Simulation summary

| formula | space group | method | average Bader charge of K [e] | average Bader charge of Hg [e] | average Bader charge of Se [e] |
|---|---|---|---|---|---|
| K$_6$HgSe$_4$ | P6$_3$mc, No. 186 | r2SCAN+rVV10 | 0.78 | 0.27 | -1.24 |